Compound	Case	Method	Remark	Change in work function after coating (Δφ) [eV]
clean Pt(111)	ordered monolayer of the sulfonic acid C8H18O3S (R-SO3H → RSO3* + ½ H2, R = octyl), packing density 4.28 molecules/nm², 2 per supercell	optB88-vdW on rev-vdW-DF2 geometries	this kind of calculation missed its lab check; such changes were mostly too negative; noisy by about 0.05 eV; includes a rearrangement of the surface	-1.48